Calculated properties

When MgSnSb2 in Ima2 is calculated with MACE-MPA-0 (machine-learned potential), the average volume per atom is 28 Å³ per atom.

When GaAl in R-3m (+4.5% shear strain between [1-100] and [0001]) is calculated with PBEsol, the density of electronic states g(E) within roughly 0.2 eV on either side of the Fermi level is 0.412 states/eV per atom, the mean Fermi velocity ⟨vF⟩ is 14.12 10⁵ m/s, the strain energy is 0.234 meV/atom and the stress in shear is 0.169 GPa.

We ran PBE on hexagonal NW in P-6m2 and found that its density of electronic states g(E) within roughly 0.2 eV on either side of the Fermi level is 0.510 states/eV per atom and its mean Fermi velocity ⟨vF⟩ is 7.116 10⁵ m/s.

We ran PET-OMat-S (machine-learned potential) on AgB2CoTb in I-4m2 and found that its Voigt–Reuss–Hill shear modulus is 74.57 GPa, its polycrystalline Young's modulus (Hill) is 191.8 GPa, its C11 is 205.1 GPa, its C12 is 129.7 GPa, its C13 is 103.6 GPa and its C33 is 265.2 GPa.

When Al2Cu4NbTi in P4/mmm is calculated with revTPSS, the density of electronic states g(E) within roughly 0.2 eV on either side of the Fermi level is 0.494 states/eV per atom.

When O4SiSn in C2221 (using the GeSiO4 cell parameters) is calculated with r²SCAN, the Voigt–Reuss–Hill shear modulus is 13.60 GPa and the polycrystalline Young's modulus (Hill) is 33.56 GPa.

We ran PBE on IrRu in P4/mmm and found that its average volume per atom is 14 Å³ per atom.

We ran PBE on Ge2O8SiSn in C2 and found that its frequency of the lowest Γ-point optical mode (negative values denote imaginary frequencies) is 70.34 cm⁻¹.

We ran PBE on CV2 in P-3m1 (using the Ta2C cell parameters) (remark: doubtful) and found that its isotropically averaged Drude plasma energy is 2.169 eV, its ħω_p,ab is 2.265 eV, its Drude plasma frequency for light polarized along c is 1.964 eV and its c-axis resistivity–mean free path product is 22.30 10⁻¹⁶ Ω m².

We ran GW (G0W0 from PBEsol) on matlockite-type BiClO (P = 6 GPa) and found that its calculated minimum direct band gap is 3.797 eV. In the lab, BiClO (P4/nmm) at ambient pressure shows a smallest direct gap of 3.5 eV (298 K, optical absorption).

When Ag6AuCo5 in P3m1 is calculated with PBE, the net magnetic moment μ is 0.7 μ_B/atom.

When B2Mn2Na2O7 in Cc is calculated with PBE+U, the enthalpy of formation is -2.3 eV atom⁻¹.

When Ge2N4Sn in Cc is calculated with PBE (remark: doubtful: it includes the strain energy of another functional's geometry), the enthalpy of formation is 0.2 eV atom⁻¹.

We ran PBEsol on CrF6Rb2Tl in Fm-3m and found that its net magnetic moment μ is 0.3 μ_B/atom.

We ran PBEsol on TaCoAl2 in Fmmm (+1.6% uniaxial strain along [010], other dimensions held) and found that its average nearest-neighbor distance is 2.672 Å, its minimum distance from Al to its nearest neighbors is 2.672 Å and its d_max from Al to its first coordination shell is 2.766 Å.

We ran PBE+D3(BJ) on Ga8Te3Se3S2 in Pm and found that its calculated minimum direct band gap is 0.533 eV.